Within r2SCAN+rVV10, Tl4HgF4 (I4/m) is found to have an electrons per atom (filled shells, Tl 6s) of 1.7, a band centre from the valence band top (filled shells, Tl 6s) of -3.16 eV, an electrons per atom (filled shells, Tl 6p) of 0.7, a band centre from the valence band top (filled shells, Tl 6p) of -3.27 eV, an electrons per atom (filled shells, Hg 5d) of 10 and a band centre from the valence band top (filled shells, Hg 5d) of -4.93 eV.